Calculated properties

DFT (PBE) run on CuZnS2 (copper zinc sulfide) [P3m1, no. 156], (11-20) face, t_film = 5.6 Å finished: average nearest-neighbor distance ⟨dNN⟩ = 2.232 Å, z_max − z_min of the slab's atomic positions = 4.129 Å, shortest interatomic contact = 2.142 Å
DFT (PBEsol) run on TiWSi4 (titanium tungsten silicide) [F222, no. 22], (110) face, t_film = 6.1 Å finished: average nearest-neighbor distance ⟨dNN⟩ = 2.444 Å, z_max − z_min of the slab's atomic positions = 5.489 Å, shortest interatomic contact = 2.359 Å
DFT (PBEsol) run on Au-Ag compound Au4Ag [R-3m, no. 166], (10-11) face, t_film = 5.0 Å finished: electron work function = 5.1 eV
DFT (PBE) run on Nb-Mo-Al compound NbMo2Al [Ama2, no. 40], Ti on the Nb site (TiNb), 25% Ti-doped finished: DOS within ~0.4 eV of EF = 0.722 states/eV per atom
DFT (r2SCAN) run on ordered Zr0.5Ti0.5Si [P2_1/m, no. 11] finished: formation energy = -0.9 eV/atom
DFT (LDA) run on Sb2SeTe2 [R3m, no. 160], Ti on the Sb site (TiSb) (next to 3 Se and 3 Te), 1-in-14 replacement finished: net spin magnetization integrated over the cell = 0.924 μB, largest atomic spin magnetic moment = 0.493 μB
DFT (PBE) run on Ti4CN (100) [I-4m2, no. 119], t_film = 8.3 Å finished: DOS within ~0.2 eV of EF = 0.547 states/eV per atom
DFT (PBEsol) run on L12 Fe3Ni [Pm-3m, no. 221] (remark: doubtful: the cell and its end members may not have kept one structure) finished: alloy formation energy referenced to the Fm-3m phases of iron and nickel = -10.52 meV/atom